Calculated properties

| formula | space group | case | functional | remark | specific surface energy [J/m2] | experiment |
|---|---|---|---|---|---|---|
| ZrBeSi | P6₃/mmc, no. 194 | (112̄0)-oriented surface, 7.4 Å slab | revTPSS | doubtful: it includes the strain energy of another functional's geometry | 2.54 | - |
| MgZnO₂ | P3m1, no. 156 | (112̄0)-oriented surface, 9.9 Å slab | WC | doubtful: it includes the strain energy of another functional's geometry | 1.37 | - |
| rock-salt indium arsenide | - | (001)-oriented surface, 17.3 Å slab | PBE+D3(BJ) | doubtful: it includes the strain energy of another functional's geometry | 0.60 | InAs (F-43m): surface energy = 0.43 J/m² (single crystal, (110) face, indentation) |
| InScO3 | P63/mmc | (10-10) surface, 12.0 Å film | MACE-MPA-0+D3(BJ) (machine-learned potential) | - | 1.38 | - |
| Mg3ZnS4 | P-6m2 | (11-20) surface, 10.6 Å film | MACE-MPA-0 (machine-learned potential) | - | 0.52 | - |
| Cd₃ZnSSe₃ | Cm, no. 8 | (010)-oriented surface, 8.3 Å slab | PET-OMat-S (machine-learned potential) | - | 0.20 | - |
| epsilon-Cu3Sn | Pmmn | (100) surface, 8.5 Å film | r2SCAN+rVV10 | doubtful: it includes the strain energy of another functional's geometry | 1.23 | - |
| HfSnO₄ | P2₁/c, no. 14 | (010)-oriented surface, 7.2 Å slab | r2SCAN | - | 1.54 | - |
| Co | Fm-3m | (111) surface, 6.0 Å film | MEAM (force field) | - | 2.09 | Co (Fm-3m): mean surface energy = 1.95 J/m² (solid at melting point) |
| LaNi2P2 | I4/mmm | (100) surface, 4.0 Å film | PET-OMat-S (machine-learned potential) | - | 1.18 | - |
| CsMnP | P4/nmm, no. 129 | (100)-oriented surface, 5.7 Å slab | MACE-MPA-0 (machine-learned potential) | - | 0.41 | - |
| Cu2GaBSe4 | I-4 | (100) surface, 10.8 Å film | PET-MAD-S 1.6+D3(BJ) (machine-learned potential) | - | 1.09 | - |
| η-AuSn4 | Ccce | (001) surface, 9.8 Å film | PBEsol | - | 0.59 | - |
| WSiC₂ | P3m1, no. 156 | (112̄0)-oriented surface, 7.7 Å slab | PBEsol | - | 2.29 | - |
| TiSi | Fm-3m | (110) surface, 9.0 Å film | PBE | - | 1.92 | - |
| NaBi | P4/mmm | (110) surface, 7.2 Å film | PBEsol | - | 0.46 | - |
| PdAu | Pm3̄m, no. 221 | (110)-oriented surface, 13.7 Å slab | PBE | - | 1.15 | - |
| rock-salt barium sulfide | - | (110)-oriented surface, 15.7 Å slab | PBEsol | - | 0.72 | - |
| MgCdSe2 | I-42d | (110) surface, 17.0 Å film | PBEsol | - | 0.42 | - |
| In₂CN | R3̄m, no. 166 | (112̄0)-oriented surface, 10.0 Å slab | r2SCAN | doubtful: it includes the strain energy of another functional's geometry | 1.50 | - |
| AlSc2N3 | Immm | (001) surface, 18.5 Å film | revPBE | doubtful: it includes the strain energy of another functional's geometry | 2.55 | - |
| CsKO | F-43m | (110) surface, 11.7 Å film | r2SCAN | doubtful: it includes the strain energy of another functional's geometry | 0.13 | - |
| epsilon-tantalum nitride | P6̄2m, no. 189 | (101̄0)-oriented surface, 12.0 Å slab | MACE-MPA-0 (machine-learned potential) | - | 1.73 | - |
| KNaSe | Pnma, no. 62 | (100)-oriented surface, 8.1 Å slab | r2SCAN | doubtful: it includes the strain energy of another functional's geometry | 0.48 | - |